{"compound": "an adatom of Hf on free-standing monolayer 1T-HfS2", "method": "HSE06 hybrid DFT", "remark": "depends on the cell's size; not checked against measurements", "binding energy of the free neutral atom to the sheet (positive if bound) [eV]": 4.40}
{"compound": "nickel adatom on a single layer of GaTe in vacuum, with no substrate", "method": "HSE06 hybrid DFT", "remark": "the same atoms are lower as another defect; not checked against measurements", "binding energy of the free neutral atom to the sheet (positive if bound) [eV]": 1.86}
{"compound": "Al adatom on the S side of free-standing monolayer Janus 2H-MoSSe", "method": "HSE06 hybrid DFT", "remark": "depends on the cell's size; not checked against measurements", "binding energy of the free neutral atom to the sheet (positive if bound) [eV]": 1.57}
{"compound": "N atom adsorbed on the surface of a freestanding 1T-SnSe2 monolayer", "method": "r²SCAN+rVV10", "remark": "the same atoms are lower as another defect; not checked against measurements", "binding energy of the free neutral atom to the sheet (positive if bound) [eV]": 1.99}